Computed values

When half-Heusler NbRuSb (space group F4̄3m, no. 216) is calculated with an optimally tuned hybrid with spin-orbit coupling, the computed band gap is 0.6 eV.

When Cu2SiSeS2 (space group Imm2) is calculated with HSE06 hybrid DFT, the computed E_g^dir is 1.35 eV and the computed band gap with SOC is 1.27 eV.

We ran Meep, on r²SCAN+rVV10 on Ac₃Mg₂Zn₉ (space group Immm, no. 71) and found that its wire grid polarizer contrast ratio at 365 nm is 27.4 dB and its wire-grid transmission for the passed polarisation at 365 nm is 70 %.

When LaSBr (space group Pbca) is calculated with HSE06+D3, the enthalpy of formation is -2.4 eV/atom.

We ran the Bethe-Salpeter equation for an X-ray absorption spectrum (on r²SCAN's bands) on moissanite-6H (SiC) and found that its σ_abs at the first C K-edge XAS peak (BSE) is 2.00 Mb.

When HfZr2Ir3 (space group Cmcm) is calculated with r2SCAN meta-GGA, the average volume per atom is 18 Å³ per atom.

We ran r2SCAN meta-GGA on the (101̄3) facet of HfVB₄ (space group P6/mmm, no. 191) and found that its vacuum work function is 4.2 eV.

When LaY₃S₆ (space group R3̄, no. 148) is calculated with r²SCAN+rVV10, the ρ_calc is 3.71 g/cm^3, the decomposition energy (negative if stable) is 122 meV atom⁻¹ and the atomisation energy per atom is 5.92 eV/atom.

When the (121) facet of LiInSnO₄ (space group Imma, no. 74) is calculated with r2SCAN meta-GGA, the surface energy σ is 1.2 J m⁻².

When the (112̄0) facet of Ba₄PtO₆ (space group R3̄c, no. 167) is calculated with r2SCAN meta-GGA, the ionization potential (IP) is 2.7 eV.

We ran r²SCAN+rVV10 on Mg₄CdSe₅ (space group R3m, no. 160) and found that its lattice contribution to the thermal conductivity along a at 300 K (Boltzmann transport, r2SCAN functional) is 10.22 W/(m K), its BTE-calculated b-direction phonon thermal conductivity κ_ph at 300 K in r2SCAN is 10.22 W/(m K), its lattice thermal conductivity along the c axis at 300 K (BTE, r2SCAN) is 4.42 W/(m K), its phonon mean free path at 50% cumulative lattice thermal conductivity at 300 K (BTE, r2SCAN) is 47.6 nm, its isotopically pure average lattice thermal conductivity at 300 K (r2SCAN, BTE) is 8.78 W/(m K) and its 4ph scattering rate Γ_4ph normalised by the total rate for heat-carrying modes at 300 K (BTE with r2SCAN force constants) is 18.7 %.

When the (221) facet of Sc₄MgIn₃ (space group Pmma, no. 51) is calculated with r²SCAN+rVV10, the vacuum work function is 3.9 eV.

When Cd₂SnSiP₄ (space group I4̄, no. 82) is calculated with HSE06 hybrid DFT, the lattice contribution to the a-axis thermal conductivity at 300 K (HSE06 + BTE) is 13.56 W/(m K), the lattice contribution to the thermal conductivity along b at 300 K (Boltzmann transport, HSE06 hybrid functional) is 13.56 W/(m K), the lattice thermal conductivity along the c axis at 300 K (BTE, HSE06) is 12.42 W/(m K), the Λ_50 at 300 K (phonon BTE, HSE06) is 432.0 nm, the direction-averaged LTC in the isotopically pure limit at 300 K (phonon BTE at the HSE06 level) is 13.58 W/(m K) and the 4ph share of the total scattering rate of heat-carrying phonons at 300 K (HSE06 phonon BTE) is 9.9 %.

In the lab, CaTiO3 (Pnma) shows a thermal conductivity of 0.0439 W/(cm K) (335.2 K). When orthorhombic CaTiO₃ (space group Pnma, no. 62) (temperature: 300) is calculated with Boltzmann equation in PET-MAD, on a structure that the potential relaxed and DFT didn't, the Tr(κ_L)/3 at 300 K (BTE, ML interatomic potential) is 4.49 W/(m K), the largest principal value of the lattice thermal conductivity tensor at 300 K (machine learning interatomic potential, phonon BTE) is 4.72 W/(m K), the MLIP-BTE phonon thermal conductivity at 300 K, minimised over all directions is 4.19 W/(m K), the lattice thermal conductivity anisotropy ratio κ_max/κ_min at 300 K (BTE, machine-learned potential) is 1.13, the average isotopically pure lattice thermal conductivity at 300 K (BTE, machine-learning potential) is 4.50 W/(m K) and the mean relative phonon linewidth at 300 K (BTE, machine-learning potential) is 4.52 %.

When Nd₂IrAg (space group P2₁/m, no. 11) is calculated with DFT (PBEsol), the ρ_calc is 10.22 g/cm^3, the decomposition energy (negative if stable) is -2 meV atom⁻¹ and the N(E_F) is 0.67 per eV per atom.

When Ti₂ReB₂ (space group P4/mbm, no. 127) is calculated with the Boltzmann equation for a metal (on r²SCAN's electron-phonon coupling, with PBEsol's spin-orbit correction), the electron mean free path λ at 300 K (r2SCAN, with any SOC correction) is 16.9 nm, the r2SCAN electron-phonon resistivity at 300 K, SOC-corrected where applicable is 12.90 micro-ohm cm, the 300 K resistivity of 8-nm-wide square nanowires from r2SCAN, corrected for spin-orbit interaction where applicable is 20.5 micro-ohm cm, the Drude relaxation time at 300 K is 26.5 fs, the resistivity along the most resistive direction divided by that along the least resistive (r²SCAN, any spin-orbit correction included) is 2.98 and the ρ_ph(300 K) along the best-conducting direction (r2SCAN, SOC-corrected where applicable) is 7.19 micro-ohm cm.

When ErZnAl (space group P6₃/mmc, no. 194) is calculated with r2SCAN meta-GGA, the average volume per atom is 20 Å³ per atom.

We ran at 0 K, r²SCAN+rVV10 on CuInSiTe4 (space group I-4) and found that its largest clamped electro-optic coefficient is 6.28 pm/V, its largest product of refractive index cubed and clamped Pockels coefficient is 191.6 pm/V and its n³r^S/ε in the optimum orientation (ε ∥ applied field) is 16.26 pm/V.

When BaAg (space group Pnma, no. 62) is calculated with r2SCAN meta-GGA, the 300 K resistivity of 8-nm-wide square nanowires from r2SCAN, corrected for spin-orbit interaction where applicable is 64.7 micro-ohm cm, the Drude relaxation time at 300 K (r2SCAN, with any spin-orbit correction) is 14.2 fs, the r2SCAN Ziman electron-phonon resistivity at 77 K, SOC-corrected where applicable is 12.01 micro-ohm cm, the Drude plasma energy at the r2SCAN level, with any correction for the spin-orbit interaction is 2.58 eV, the r2SCAN phonon-limited temperature coefficient of resistivity α at 300 K with any correction for spin-orbit coupling is 0.338 % per K and the maximum-to-minimum directional resistivity ratio is 1.46.

We ran HSEsol on InTeS (space group P2₁/c, no. 14) and found that its computed band gap is 0.5 eV.

We ran Boltzmann equation in r²SCAN, with P's mass set to 300 on Ba₃As₂P (space group P6̄2m, no. 189) (temperature: 300, mass of: P, mass: 300.0) and found that its coherence fraction κ_C/(κ_P + κ_C) at 300 K from r2SCAN BTE calculations with one element's mass modified is 5.91 %, its four-phonon scattering fraction for heat-carrying modes at 300 K from the Boltzmann transport equation with r2SCAN and an altered atomic mass for one element is 5.1 %, its mean free path Λ_50 at which the normalized cumulative κ_lat reaches 0.5 (r²SCAN BTE, one element's mass modified, T = 300 K) is 32.4 nm, its κ_ph,a (300 K, r2SCAN BTE, modified mass for one atomic species) is 1.33 W/(m K), its b-axis lattice thermal conductivity at 300 K (BTE, r2SCAN) with the atomic mass of one element changed is 1.33 W/(m K) and its c-axis lattice thermal conductivity at 300 K from the Boltzmann transport equation in r2SCAN with the atomic mass of one element altered is 1.45 W/(m K).

When MgSnAsP (space group Cc, no. 9) is calculated with r²SCANh, the enthalpy of formation is -0.4 eV/atom.

Experiment gives CaMg2Sb2 (P-3m1) a density of 3.95 g/cm³ (Al2CaSi2 type, direct density measurement). When CaMg₂Sb₂ (space group P3̄m1, no. 164) is calculated with r2SCAN meta-GGA, the ρ_calc is 3.88 g/cm^3, the decomposition energy (negative if stable) is -98 meV atom⁻¹ and the atomisation energy per atom is 3.01 eV/atom.

We ran Boltzmann equation in r²SCAN on Li₂Mn₃O₇ (space group P1̄, no. 2) and found that its coherence fraction κ_C/(κ_P + κ_C) at 300 K from r2SCAN BTE calculations is 3.26 % and its average phonon linewidth-to-frequency ratio at 300 K from the Boltzmann transport equation with r2SCAN is 1.23 %.